## *CH<sub>3</sub>NC(CH<sub>3</sub>)NCH → *CH<sub>3</sub>NC(CH<sub>3</sub>)NC + *H over Rh(111)
harmonic transition-state theory on r2SCAN+rVV10//rev-vdW-DF2 results
remark: the same calculation in rev-vdW-DF2 missed its lab check on barriers; no saddle, as the path falls straight to the products; the slab's lower magnetic state isn't used
base-10 logarithm of the forward reaction rate constant in s⁻¹ at 200 °C: 8.1
base-10 logarithm of the forward reaction rate constant in s⁻¹ at 300 °C: 8.9
base-10 logarithm of the forward reaction rate constant in s⁻¹ at 400 °C: 9.6
300 °C reverse rate constant per site at unit coverages, log10(k/s⁻¹): 5.3

## the reaction SiO* → O* + Si* on Ru(0001) precovered with 15.7 Si per nm², 1.02 nm² cell
harmonic transition-state theory on RPBE//rev-vdW-DF2 results
remark: the layer is metastable; a lower path, on which other bonds change too, may exist; no saddle was found on the path
base-10 logarithm of the forward reaction rate constant in s⁻¹ at 200 °C: 4.8
base-10 logarithm of the forward reaction rate constant in s⁻¹ at 300 °C: 6.4
base-10 logarithm of the forward reaction rate constant in s⁻¹ at 400 °C: 7.6
300 °C reverse rate constant per site at unit coverages, log10(k/s⁻¹): 8.6
common logarithm of the reaction probability per molecule striking the surface from the gas at 300 °C: 0.0

## the reaction SiH3Br* → SiH3* + Br* on Mo(110)
harmonic transition-state theory on RPBE//rev-vdW-DF2 results
remark: it probably has a faster way to split; no saddle, as the path falls straight to the products
base-10 logarithm of the forward reaction rate constant in s⁻¹ at 200 °C: 9.8
base-10 logarithm of the forward reaction rate constant in s⁻¹ at 300 °C: 10.3
base-10 logarithm of the forward reaction rate constant in s⁻¹ at 400 °C: 10.6
300 °C reverse rate constant per site at unit coverages, log10(k/s⁻¹): 1.9
common logarithm of the reaction probability per molecule striking the surface from the gas at 300 °C: 0.0

## MoF<sub>3</sub>* → MoF<sub>2</sub>* + F* on the Si-terminated tetragonal MoSi<sub>2</sub>(112) surface
harmonic transition-state theory on RPBE//rev-vdW-DF2 results
remark: further bonds break past the saddle
base-10 logarithm of the forward reaction rate constant in s⁻¹ at 200 °C: 12.8
base-10 logarithm of the forward reaction rate constant in s⁻¹ at 300 °C: 12.8
base-10 logarithm of the forward reaction rate constant in s⁻¹ at 400 °C: 12.8

## the reaction SiFN(CH3)2* → N(CH3)2* + SiF* on Si-terminated C54-TiSi2(111)
harmonic transition-state theory on rev-vdW-DF2 results
remark: this method missed its lab check on barriers
base-10 logarithm of the forward reaction rate constant in s⁻¹ at 200 °C: 7.3
base-10 logarithm of the forward reaction rate constant in s⁻¹ at 300 °C: 8.2
base-10 logarithm of the forward reaction rate constant in s⁻¹ at 400 °C: 8.9

## reaction C6H6* → CHCHCHCHCHCH* on Cu(111)
harmonic transition-state theory on r2SCAN+rVV10//rev-vdW-DF2 results
remark: the same calculation in rev-vdW-DF2 missed its lab check on barriers
base-10 logarithm of the forward reaction rate constant in s⁻¹ at 200 °C: -7.0
base-10 logarithm of the forward reaction rate constant in s⁻¹ at 300 °C: -3.8
base-10 logarithm of the forward reaction rate constant in s⁻¹ at 400 °C: -1.5
300 °C reverse rate constant, log10(k/s⁻¹): 10.2
common logarithm of the reaction probability per molecule striking the surface from the gas at 300 °C: -12.1

## reaction Ir(MeCp)(chd)* → Ir(chd)* + (MeCp)* on Ir(111) precovered with 5.0 O per nm², 1.61 nm² cell, chd: 1,3-cyclohexadiene
harmonic transition-state theory on r2SCAN+rVV10//rev-vdW-DF2 results
remark: the same calculation in rev-vdW-DF2 missed its lab check on clean surfaces' barriers; the barrier may be too high, as the path starts above the reactants' lowest state; DFT didn't follow the whole path; may be too fast, as any rise to the separated fragments isn't counted
base-10 logarithm of the forward reaction rate constant in s⁻¹ at 200 °C: 4.9
base-10 logarithm of the forward reaction rate constant in s⁻¹ at 300 °C: 6.4
base-10 logarithm of the forward reaction rate constant in s⁻¹ at 400 °C: 7.5

## *SiHBr → *SiH + *Br over W(110)
harmonic transition-state theory on optB88-vdW//rev-vdW-DF2 results
remark: the same calculation in rev-vdW-DF2 missed its lab check on barriers
base-10 logarithm of the forward reaction rate constant in s⁻¹ at 200 °C: 9.7
base-10 logarithm of the forward reaction rate constant in s⁻¹ at 300 °C: 10.2
base-10 logarithm of the forward reaction rate constant in s⁻¹ at 400 °C: 10.5
300 °C reverse rate constant per site at unit coverages, log10(k/s⁻¹): 1.8